the gas-phase reaction AlMe2(nPr) → AlHMe2 + propene | ωB97M-V//PBE0-D3(BJ) (remark: this method missed its lab check) | ΔH^‡(298 K), single step: 116.6 kJ mol⁻¹ | single-step barrier height in Gibbs free energy at 298 K and 1 bar: 124 kJ mol⁻¹ | single-step barrier height in Gibbs free energy at 500 K and 1 bar: 127 kJ mol⁻¹ | single-step barrier height in Gibbs free energy at 700 K and 1 bar: 129 kJ mol⁻¹
HfSi [Pnma] | PBEsol + defect scattering theory (remark: not checked against measurements; this defect holds the excess only above a site fraction of about 1e-12 at 400 °C; only the initial slope, as a whole at.% may add far less; spin-orbit coupling would change it) | residual resistivity per at.% excess Si in the dilute limit, with Si_Hf antisite defects: 51.5 uOhm cm